Crystal; Symmetry; Method; Result
lead manganese fluoride (PbMnF6); R-3m; DFT (PBEsol); lowest optical phonon at the zone centre (negative if imaginary) -32.67 cm⁻¹
InGa5As6; P31m; DFT (PBEsol); elastic Debye temperature 310.3 K
magnesium cadmium zinc telluride (MgCd2ZnTe4); R3m; r2SCAN meta-GGA; hole mass (harmonic mean over directions) 0.290 m_e
molybdenum tungsten nitride (MoWN2); P-6m2; vdW-DF3-opt1; "density of states within about 0.2 eV of the Fermi level 0.682 states/eV per atom; mean Fermi velocity 4.686 10⁵ m/s"